First-principles data

* monoclinic iron tin iodide Fe<sub>2</sub>SnI<sub>8</sub> (C2/m, no. 12): HSE theoretical least direct gap 1.63 eV, theoretical band gap with spin-orbit coupling 1.57 eV
* RaSr2Mn2Si4O14 (C2): HSE theoretical least direct gap 3.55 eV, theoretical band gap with spin-orbit coupling 3.51 eV
* monoclinic lead europium iodide PbEuI<sub>4</sub> (C2/m, no. 12): HSE theoretical least direct gap 2.61 eV
* tetragonal indium oxyfluoride (P4<sub>1</sub>2<sub>1</sub>2, no. 92): r²SCAN theoretical least direct gap 2.04 eV
* cubic CaFeCmHfO<sub>6</sub> (F-43m, no. 216): HSE theoretical least direct gap 3.73 eV, theoretical band gap with spin-orbit coupling 3.46 eV
* hexagonal magnesium copper arsenide MgCuAs (P6<sub>3</sub>mc, no. 186): HSE theoretical least direct gap 0.32 eV, theoretical band gap with spin-orbit coupling 0.23 eV, theoretical least direct gap with spin-orbit coupling 0.25 eV
* K2IrCl5·H2O (Pnma): r²SCAN theoretical least direct gap 2.20 eV, theoretical band gap with spin-orbit coupling 2.01 eV
* KPuCl5 (C2/c): r²SCAN+rVV10 theoretical least direct gap 0.98 eV, theoretical band gap with spin-orbit coupling 0.93 eV